Simulation summary

crystal	case	functional	remark	C_Q(⁶⁷Zn) [MHz]	∫(ρ↑ − ρ↓) dV over the atom's Voronoi cell [electrons]
zincite (zinc monoxide)	point defect S(O), charge +1, spin 1/2, about C1 symmetry, nucleus: Zn with 3 O at 1.95 to 1.96 Å and 1 S at 2.26 Å, 2.26 Å from the atom with the most spin	DD-PBE0 on HSE06 geometries	this charge is never the stable one; not fully relaxed; probably depends on the cell's size; sensitive to the k-mesh	12.9	0.005